Q: What does r2SCAN molecular dynamics give for one impact of a neutral 25 eV C atom on rearranged form of bare β-Si3N4(0001) (incident along the normal, on a line that passes 1.78 Å from N 0.8 Å below the top and 0.46 Å from Si 1.9 Å below the top, slab at 0 K, depths below the host's highest atom, negative above it) (remark: one trajectory, not a mean)?
A: The kinetic energy of the projectile at t = 0.4 fs is 25.25 eV, the kinetic energy of the projectile at t = 3.6 fs is 25.56 eV, the kinetic energy of the projectile at t = 6.7 fs is 25.83 eV, the kinetic energy of the projectile at t = 9.8 fs is 24.86 eV, the kinetic energy of the projectile at t = 13.4 fs is 8.87 eV and the kinetic energy of the projectile at t = 14.5 fs is 3.00 eV.